Q: What does PBEsol give for wurtzite Al₀.₇₅Sc₀.₂₅N alloyed with Ga at 16.7% of the cation sites (zero stress, one Al₂₈Sc₁₂Ga₈N₄₈ SQS supercell, coherent switching path through the planar layered-hexagonal structure)?
A: The spontaneous polarisation along c, taken as half the switched charge is 118.4 μC/cm2.